compound  system  method  shortest adsorbate–surface Br–Co distance [Å]
Br2 adsorbed on bare Co(0001)  coverage 1.19 per nm², reacted: split into 2 × Br (on Co), 1 Br-Br bond opened  rev-vdW-DF2  2.47